Computed values

Within HISS, H_i-La_Hf in monoclinic hafnium(IV) oxide (net spin 1 μB at charge +1 and 0 μB at charge 0, in a metastable form at charge 0) (remark: the host also self-traps holes; such values missed their lab check) is found to have a vertical hole photoionization energy of the defect in charge state +1 of 2.71 eV.